crystal & symmetry & case & theory & remark & weakest principal silicon-29 hyperfine coupling [MHz] & ²⁹Si hyperfine parameter A$_{2}$ (principal values ordered by magnitude) [MHz] & ²⁹Si HF tensor principal value A$_{ii}$ (largest in magnitude) [MHz] \\
\hline
alpha-quartz SiO2 & P3221 & C on O's site next to Sn on Si's site, charge +1, spin 1/2, about C1 symmetry, nucleus: Si with 4 O at 1.60 to 1.68 Å, 2.87 Å from the atom with the most spin & HSE06 & this charge is never the stable one; the isotropic part lacks core polarization & -15.1 & -15.3 & -21.8 \\